First-principles data

According to transition-state theory on rev-vdW-DF2//r2SCAN+rVV10 (no better than guessing on published processes), the initial uptake of tricarbonyl(2,3-dimethylbutadiene)ruthenium with no inhibitor on bare NiAl(110) versus methylated amorphous SiO2 (a model of SiOCH), with 2.8 Si-CH3 and 1.4 OH per nm² (precursor pressure of 10 Pa) (remark: this method missed its lab check on sticking probabilities; first steps on ideal surfaces, not a film's selectivity; one patch of a glass that a learned potential made; the slab may have a lower form; this approach missed its lab check on selectivity; uptake on NiAl(110) may be too high; uptake on SiOCH may be too low) has a log10 of the uptake rate on NiAl(110) over that on SiOCH at 150 °C of 14.3.